Computed values

crystal	case	functional	remark	product-state energy with the free molecule plus empty glass as the zero of energy (negative = more stable) [eV]
amorphous Si40O40N18C10H14 cell representing SiOCN with 11 at.% H	reaction Si-C + HBr → Si-Br + H-C of one molecule with one Si-C bond, lowest value found among bonds of this type	PBE0-D3(BJ) on r²SCAN+rVV10 geometries	the same calculation in r2SCAN+rVV10 missed its lab check on reaction energies; the glass is a bond-switching model	-2.89